Calculated properties

| Crystal | Space group | Functional | Remark | E_mix (ref. Sr2SnO4 and Ca2SnO4, both I4/mmm) [meV per atom] |
|---|---|---|---|---|
| orthorhombic ordered Sr0.5Ca1.5SnO4 | Amm2 | rigid-ion Morse (force field) | doubtful: the cell and its end members may not have kept one structure | 9.253 |